formula & space group & system & method & remark & result \\
\hline
trigonal ordered Sn$_{0.2}$Si$_{0.8}$C & P3m1 & uniaxial [11-20] strain of +4.5% & DFT-PBEsol & - & lowest Γ-point phonon frequency excluding acoustic modes (imaginary reported as negative) 97.46 cm⁻¹; mean high-frequency relative permittivity 7.810; n$_{avg}$ (long-wavelength limit, mean over directions) 2.795 \\
rhombohedral ordered Ge$_{0.25}$Si$_{0.75}$ & R-3m & - & DFT-r2SCAN & - & lowest Γ-point phonon frequency excluding acoustic modes (imaginary reported as negative) 58.23 cm⁻¹ \\
K6InAuS4 & R-3 & - & PET-OMat-S (machine-learned potential) & - & lowest Γ-point phonon frequency excluding acoustic modes (imaginary reported as negative) -79.47 cm⁻¹ \\
tetragonal AlPO$_4$ (aluminum phosphate) & I-4 & - & DFT-PBE & - & lowest Γ-point phonon frequency excluding acoustic modes (imaginary reported as negative) 123.5 cm⁻¹ \\
rhombohedral NiCu$_2$Al$_2$ & R3m & - & EAM (force field) & doubtful: it relaxed to a cell whose proportions differ from the given one's by over 8% & lowest Γ-point phonon frequency excluding acoustic modes (imaginary reported as negative) 47.71 cm⁻¹ \\
cubic Ga$_3$Li & Pm-3m & - & DFT (LDA) & - & lowest Γ-point phonon frequency excluding acoustic modes (imaginary reported as negative) 94.31 cm⁻¹ \\
lonsdaleite (C) & P63/mmc & - & GFN1-xTB (tight binding) & - & lowest Γ-point phonon frequency excluding acoustic modes (imaginary reported as negative) 522.2 cm⁻¹ \\
trigonal ScInGa$_2$O$_6$ & P-3m1 & - & DFT-PBE & - & lowest Γ-point phonon frequency excluding acoustic modes (imaginary reported as negative) 93.00 cm⁻¹ \\